Simulation summary

| Formula | Theory | Remark | E$_{act}$ vs. separately adsorbed reactants [eV] |
|---|---|---|---|
| reaction CH$_2$CCH* + O* → CHCCH* + OH* on the Rh(100) surface | rev-vdW-DF2 | this method missed its lab check | 1.05 |
| adsorbed SiF + adsorbed H → adsorbed HF + adsorbed Si over Ir(100) | r2SCAN+rVV10//rev-vdW-DF2 | the same calculation in rev-vdW-DF2 missed its lab check | 2.51 |